HSE06 predicts that an N atom (bonded to 2 Al at 1.84 to 1.94 Å and 2 Ga at 1.90 to 1.91 Å; 4.6 Å from the defect's centre; 1.3 Å into the Al0.25Ga0.75N from the interface at the N face (000-1) of Al0.25Ga0.75N) at an N vacancy (charge +3; 5.8 Å into the Al0.25Ga0.75N from the interface at the N face (000-1) of Al0.25Ga0.75N) in a stack of polar-oriented Al0.25Ga0.75N with Si3N4 overlayers (remark: one small model of the interface) has an IAO partial charge on N in the ground state of -1.01 e.

HSE06 predicts that an N atom (bonded to 2 Si at 1.73 to 1.76 Å and 1 Ga at 1.99 Å; 0.0 Å from the defect's centre; 1.2 Å into the amorphous Si3N4 from the interface at the Ga face (0001) of GaN) at an N dangling bond (backed by two Si and one Ga) (charge 0; spin moment 1 μB; 1.2 Å into the amorphous Si3N4 from the interface at the Ga face (0001) of GaN) in a stack of Si3N4 on the polar faces of GaN (remark: one small model of the interface; the carrier is trapped on other atoms nearby) has an IAO partial charge on N in the ground state of -0.98 e.

HSE06 predicts that an added N atom (bonded to 2 O at 1.20 to 1.30 Å with an angle of 111°; 1.0 Å into the amorphous SiO2 from the interface) at an O vacancy with added N (charge +5; 1.0 Å into the amorphous SiO2 from the interface) in a stack of orthorhombic Hf0.5Zr0.5O2(100)/amorphous SiO2 stack (remark: one small model of the interface; the alloy is an ordered stand-in; includes a wider rearrangement of the stack; atoms move off their sites; the passivant doesn't stay bonded at the defect) has an IAO partial charge on N in the ground state of 0.33 e.